DFT results

crystal, symmetry, case, method, remark, result
hexagonal Ca2In3Rh, P63/mmc, -, DFT (r2SCAN), -, a 5.938 Å; unit-cell edge length c 9.155 Å
monoclinic Mg5Pt2(001) slab, C2/c, 11.2 Å thin film, HISS, -, WF 3.85 eV
alpha-Ga2O3, R-3c, "Au atom occupying a Ga lattice site (AuGa), x_Au = 25%", MGGAC, -, net spin magnetic moment per cell 2 μB; maximum local spin moment 0.984 μB
hexagonal EuHgPb(10-10) slab, P63mc, 12.9 Å thin film, hybrid DFT (HSE06), -, calculated energy band gap 0.00 eV
monoclinic La4N2Sb, P21/m, "neutral La monovacancy (VLa) (16-fold site), supercell of 28 atoms", r2SCAN+SOC, -, electronic density of states near the Fermi level (within about 0.4 eV) 0.558 states/eV per atom
monoclinic AlCsSe2(001) slab, C2/c, 5.5 Å thin film, HSEsol, -, electron affinity 2.02 eV
cubic AuMg7, Fm-3m, "Ca atom occupying a Mg lattice site (CaMg) (next to 12 Mg), 1 out of 56", DFT (r2SCAN), doubtful, energy of substitution 0.65 eV
hexagonal Bi2GaHf3Zr3, P-62m, -, WC, -, electronic density of states near the Fermi level (within about 0.4 eV) 0.448 states/eV per atom